First-principles data

| Compound | Space group | Method | ρ(300 K) [micro-ohm cm] | observed |
|---|---|---|---|---|
| YTcSi | P4/nmm | PBEsol | 54 | - |
| CsRhSb | P4/nmm | r2SCAN | 42 | - |
| AcTiSi3 | P63/mmc | r2SCAN | 27 | - |
| CaMgCd2 | Fm-3m | PBEsol | 15 | - |
| La2IrI | R-3m | r2SCAN | 78 | - |
| CaRhIn5 | P4/mmm | r2SCAN | 16 | - |
| ordered Ta0.5Nb0.5Re | Fm-3m | r2SCAN | 5 | - |
| CaZnSi | P-6m2 | r2SCAN | 33 | - |
| Pt2BiSb | P-6m2 | r2SCAN | 16 | - |
| HfTiInC | P63mc | r2SCAN | 13 | HfTiInC (P63/mmc): resistivity 27 μΩ cm (300 K) |
| MgZrGa2 | P4/mmm | r2SCAN | 9 | - |
| CsNi2P2 | I4/mmm | PBEsol | 27 | - |